Calculations on O-vacancy defect near the interface between Al2O3 and Si(001) (2.3 Å into amorphous Al2O3 from interface 2, the lower (001) face of Si against Al2O3, site bonded to 3 Al) with r²SCAN (remark: one site in one model; one charge is only metastable; the glass itself may hold the carrier; includes a wider rearrangement of the stack; not converged with the cell's size; a lower structure may be missing; the same calculation in HSE06 missed its lab check) yield a (+2/+1) charge transition level above the Si VBM of 0.92 eV.
With HSE06 ΔSCF on r2SCAN geometries, we obtain for the V_As-Sn_Ga complex in cubic GaAs (charge 0, atom: Sn with 3 As at 2.68 to 2.72 Å, part of the defect) (remark: such values missed their lab check, which had only other elements; one k-point can split like atoms by about 0.3 eV) a Sn 3d core-level shift with respect to Sn_Ga in the +1 charge state of -1.09 eV.